At the DFT (r2SCAN) level, Y4S3O4 (Amm2) (at 4.5 GPa) shows a hole effective mass m_h* harmonically averaged over directions of 0.907 mₑ. At the DFT (r2SCAN) level, In2AlGa2P4As (Cm, #8) (under uniaxial strain of -2.4% in the [100] direction) shows a hole effective mass m_h* harmonically averaged over directions of 0.328 mₑ, a strain energy E_s of 5.433 meV/atom and a tension-positive uniaxial stress of -3.135 GPa. At the DFT (r2SCAN) level, SnPbTi2O6 (Amm2) shows a hole effective mass m_h* harmonically averaged over directions of 0.508 mₑ. At the DFT (r2SCAN) level, K4ThO4 (C2/m, #12) (remark: doubtful) shows a hole effective mass m_h* harmonically averaged over directions of 3.272 mₑ. According to DFT (PBEsol), SrCd2F6 (C2/m, #12) (remark: doubtful) has a hole effective mass m_h* harmonically averaged over directions of 5.187 mₑ. According to rVV10, C4H2N10O7 (Pc, #7) has a hole effective mass m_h* harmonically averaged over directions of 2.933 mₑ. According to DFT (LDA), Ga6PAs5 (C2, #5) (under uniaxial strain of +2% in the [100] direction) (remark: doubtful: the gap is so narrow that the bands may be inverted) has a hole effective mass m_h* harmonically averaged over directions of 0.049 mₑ. According to rev-vdW-DF2, In2Ga4SeS5 (Cm, #8) (shear strain of +3.6% between the [010] and [100] directions) has a hole effective mass m_h* harmonically averaged over directions of 0.287 mₑ, a strain energy E_s of 1.526 meV/atom and a shear component of the stress tensor of 0.561 GPa. According to DFT (PBEsol), ferroelectric orthorhombic hafnia has a hole effective mass m_h* harmonically averaged over directions of 2.032 mₑ. At the DFT (PBEsol) level, Al4B3As7 (Imm2, #44) shows a hole effective mass m_h* harmonically averaged over directions of 0.210 mₑ, a G_H of 57.57 GPa, a Young's modulus (Voigt–Reuss–Hill average) of 142.7 GPa, a ν_VRH of 0.240 and an empirically estimated Vickers hardness of 8.693 GPa. At the GLLB-SC level, LiCd2GaS4 (I-4, #82) (+3% (001) biaxial strain) shows a hole effective mass m_h* harmonically averaged over directions of 0.651 mₑ. At the AM05 level, Rb3KCu2P2 (Pm, #6) (remark: doubtful) shows a hole effective mass m_h* harmonically averaged over directions of 1.885 mₑ. At the DFT (r2SCAN) level, HgN2 (C2/m) shows a hole effective mass m_h* harmonically averaged over directions of 0.503 mₑ. At the DFT (r2SCAN) level, Cu2InGaO4 (P-6m2) (remark: doubtful) shows a hole effective mass m_h* harmonically averaged over directions of 3.191 mₑ. According to SCAN, Sn2ZrPbO6 (P4mm) (at 7.5 GPa) has a hole effective mass m_h* harmonically averaged over directions of 0.706 mₑ. At the DFT (LDA) level, NaBBr4 (Cmcm, #63) shows a hole effective mass m_h* harmonically averaged over directions of 1.933 mₑ.